Computed values

Q: What does DFT (r2SCAN) give for Na4AgI5 in Immm, No. 71 (remark: without LO-TO splitting)?
A: The maximum zone-center phonon frequency (no LO-TO splitting) is 164 cm^-1.

Task: estimate the DFT (r2SCAN) result for SrLuAgSe3 in Cmcm, No. 63.
Answer: min. optical phonon freq. at Γ (imag. as negative) 37.64 cm^-1, average high-frequency dielectric constant 6.609 and direction-averaged n(0) 2.571

Task: estimate the optB86b-vdW result for Zr3Sb in Pmmn, No. 59.
Answer: density of states N(E) averaged over approximately E_F ± 0.2 eV 0.995 states/eV per atom

Task: estimate the PET-OMat-S (machine-learned potential) result for Fe7CoN2 in I4/mmm, No. 139.
Answer: bulk modulus 142 GPa

Task: estimate the r2SCAN+rVV10 result for NiPSe in P3m1.
Answer: calculated VBM–CBM gap 0.00 eV

Task: estimate the PET-OMat-S (machine-learned potential) result for Fe6SbSi in P4/mmm, No. 123.
Answer: bulk modulus 177 GPa

Task: estimate the DFT (PBEsol) result for Li2ScGaTe4 in I-4, No. 82.
Answer: bulk modulus 27 GPa

Q: What does rMS-RPBEl give for HfSi5C6 in R3, No. 146 (+3% biaxial strain in the (0001) plane, other dimensions held)?
A: The calculated VBM–CBM gap is 1.57 eV.

Task: estimate the hybrid DFT (HSE06) result for CMo2 in P-3m1 (-0.75% biaxial strain in the (10-10) plane).
Answer: min. optical phonon freq. at Γ (imag. as negative) 205.0 cm^-1

Task: estimate the DFT (r2SCAN) result for BaCaPCl in R3m, No. 160.
Answer: ΔE_f -1.90 eV atom⁻¹

Task: estimate the DFT (r2SCAN) result for C54 titanium disilicide in Fddd, No. 70 (-1.6% biaxial strain in the (100) plane).
Answer: electron-phonon coupling constant λ 0.277 and electron mean free path λ (300 K) 13.71 nm

Task: estimate the hybrid DFT (HSE06) result for Cr2Ta2C3 in C2/m (+3% biaxial strain in the (010) plane, other dimensions held).
Answer: density of states N(E) averaged over approximately E_F ± 0.2 eV 0.263 states/eV per atom, E(ε) − E(0) 38.11 meV per atom and average in-plane normal stress (+ tensile, − compressive) 17.60 GPa

Q: What does SevenNet-0 (machine-learned potential) give for MgMoN2 in P6_3/mmc, No. 194 (-3% biaxial strain in the (10-10) plane)?
A: The E(ε) − E(0) is 27.32 meV per atom and the average in-plane normal stress (+ tensile, − compressive) is -15.21 GPa.

Task: estimate the DFT (r2SCAN) result for IrPt2Ag in Pmmm, No. 47.
Answer: ΔE_f 0.13 eV atom⁻¹

Q: What does TPSS give for PdAuNiIn in Pmmm, No. 47?
A: The ΔE_f is -0.26 eV atom⁻¹.

Q: What does rSCAN give for TaB in Cmcm (+0.8% biaxial strain in the (001) plane)?
A: The density of states N(E) averaged over approximately E_F ± 0.2 eV is 0.211 states/eV per atom and the mean carrier speed at the Fermi energy is 6.592 10⁵ m/s.